First-principles data

We ran G₀W₀@r²SCAN (with r²SCAN's spin-orbit coupling added) on tetragonal BeCd₂S₄Zn in I4̄ and found that its computed minimum direct band gap (G0W0+SOC) is 3.47 eV and its computed energy difference between the lowest direct and fundamental quasiparticle gaps (G₀W₀ including spin–orbit coupling) is 0.00 eV.
We ran G₀W₀@r²SCAN (with r²SCAN's spin-orbit coupling added) on zincblende germanium carbide and found that its computed minimum direct band gap (G0W0+SOC) is 4.61 eV and its computed energy difference between the lowest direct and fundamental quasiparticle gaps (G₀W₀ including spin–orbit coupling) is 2.05 eV.
We ran G₀W₀@r²SCAN (with r²SCAN's spin-orbit coupling added) on BeGa2O4 in Pnma and found that its computed minimum direct band gap (G0W0+SOC) is 6.27 eV and its computed energy difference between the lowest direct and fundamental quasiparticle gaps (G₀W₀ including spin–orbit coupling) is 0.00 eV.
When tetragonal ordered GaSb₀.₅P₀.₅ in I4̄2d is calculated with G₀W₀@r²SCAN (with r²SCAN's spin-orbit coupling added), the computed minimum direct band gap (G0W0+SOC) is 1.54 eV and the computed energy difference between the lowest direct and fundamental quasiparticle gaps (G₀W₀ including spin–orbit coupling) is 0.00 eV.
When rhombohedral Ga₃KP₄Zn in R3m is calculated with G₀W₀@r²SCAN (with r²SCAN's spin-orbit coupling added), the computed minimum direct band gap (G0W0+SOC) is 1.27 eV.
When Th(TeO3)2 in P21/c is calculated with G₀W₀@r²SCAN (with r²SCAN's spin-orbit coupling added), the computed minimum direct band gap (G0W0+SOC) is 5.60 eV and the computed energy difference between the lowest direct and fundamental quasiparticle gaps (G₀W₀ including spin–orbit coupling) is 0.04 eV.
We ran G₀W₀@r²SCAN (with r²SCAN's spin-orbit coupling added) on orthorhombic AgAl₄Cs₃O₈ in Pca2₁ and found that its computed minimum direct band gap (G0W0+SOC) is 4.79 eV and its computed energy difference between the lowest direct and fundamental quasiparticle gaps (G₀W₀ including spin–orbit coupling) is 0.02 eV.
We ran G₀W₀@r²SCAN (with r²SCAN's spin-orbit coupling added) on orthorhombic AsIn₂PSr in Pnma and found that its computed minimum direct band gap (G0W0+SOC) is 0.69 eV and its computed energy difference between the lowest direct and fundamental quasiparticle gaps (G₀W₀ including spin–orbit coupling) is 0.00 eV.